am-InGaZnO4, O atom (bonded to 1 In, 1 Ga and 2 Zn; 3.99 Å from the defect) at interstitial H (charge -1; as a hydroxyl; nearest metals Ga at 2.5 Å, Ga at 2.5 Å, Ga at 2.8 Å, Ga at 2.9 Å and In at 3.0 Å)
functional: LAK on r²SCAN geometries
remark: such values missed their lab check; a learned potential made the glass; metals trap two of the electrons, and in HSE06 such forms are almost never as stable as charge +1; includes a lasting rearrangement of the glass
¹⁷O quadrupole coupling constant (C_Q): -2.09 MHz